1. Sc3O [P6_322], +0.5% (0001) biaxial strain: r²SCAN density of electronic states g(E) within roughly 0.2 eV on either side of the Fermi level 1.256 states/eV per atom, total energy per atom referenced to zero strain 0.464 meV atom⁻¹, average in-plane stress (tensile positive) 0.947 GPa